DFT results

| Compound | System | Method | Remark | Result |
|---|---|---|---|---|
| a-Si3N4 surface at coverages of 4.3 nm⁻² for NH2 and 4.3 nm⁻² for NH | O atom (bonded to N and Si of the surface) of adsorbed atomic O, coverage 0.86 per nm² | r2SCAN+rVV10 | one small patch, and a learned potential made the glass; the surface is metastable, as it has a lower form; a bond of the surface opens | d(O–N_surf) 1.48 angstrom; d(O–Si_surf) 1.67 angstrom; height relative to the topmost heavy atom of the surface before adsorption -0.6 angstrom |
| amorphous phase of InGaZnO4 (3 K/ps quench) | Ga atom (bonded to 4 O and 1 H; to 4 O without the defect; 1.95 Å from the defect) at an O vacancy holding one H (charge -1; as H on metal; the missing O was bonded to 3 In; nearest metals In at 1.9 Å, In at 1.9 Å, In at 2.0 Å, Zn at 2.9 Å and Ga at 3.5 Å) | r²SCAN | such values missed their lab check; a learned potential made the glass; metals trap two of the electrons, and in HSE06 such forms are almost never as stable as charge +1; includes a lasting rearrangement of the glass | ⁷¹Ga NMR quadrupolar coupling parameter C_Q 6.0 MHz; η (EFG) 0.39 |